Simulation summary

Calculations on SnGeS2 (P21/m) with r²SCAN+rVV10 yield an elastic constant (C44) of 25.4 GPa, an elastic constant (C55) of 21.1 GPa, an elastic constant (C66) of 40.4 GPa, an elastic constant (C15) of -1.5 GPa, an elastic constant (C25) of 2.6 GPa and an elastic constant (C35) of 1.2 GPa.
With DFT (r2SCAN), we obtain for La8Rh3IrAu4 (R-3m) an elastic constant (C11) of 95.2 GPa, an elastic constant (C12) of 45.9 GPa, an elastic constant (C13) of 51.3 GPa, an elastic constant (C33) of 84.6 GPa, an elastic constant (C44) of 31.5 GPa and an elastic constant (C14) of -10.7 GPa.
Calculations on YP2 (P21/c) with DFT (r2SCAN) yield an elastic constant (C11) of 158 GPa, an elastic constant (C12) of 43.3 GPa, an elastic constant (C13) of 50.5 GPa, an elastic constant (C22) of 162 GPa, an elastic constant (C23) of 55.6 GPa and an elastic constant (C33) of 166 GPa.
With DFT (r2SCAN), we obtain for TaV3Mo4 (Pmmm) an elastic constant (C44) of 115 GPa, an elastic constant (C55) of 53.9 GPa and an elastic constant (C66) of 39.8 GPa.
Calculations on NbAuZnGa (Pmmm) with DFT (r2SCAN) yield an elastic constant (C11) of 214 GPa, an elastic constant (C12) of 125 GPa, an elastic constant (C13) of 109 GPa, an elastic constant (C22) of 238 GPa, an elastic constant (C23) of 124 GPa and an elastic constant (C33) of 207 GPa.
With DFT (r2SCAN), we obtain for Al8 Ni6 Zn1 (R-3) an elastic constant (C15) of -6.2 GPa.
Calculations on Fe3TiSb2(PO4)6 (P1) with r²SCAN+U yield an elastic constant (C24) of 0.2 GPa, an elastic constant (C25) of 2.6 GPa, an elastic constant (C26) of -0.9 GPa, an elastic constant (C34) of -1.1 GPa, an elastic constant (C35) of 1.0 GPa and an elastic constant (C36) of -0.1 GPa.
Calculations on Ga1 Ti2 V1 (Ama2) with DFT (r2SCAN) yield an elastic constant (C44) of 77.4 GPa, an elastic constant (C55) of 58.6 GPa and an elastic constant (C66) of 66.9 GPa.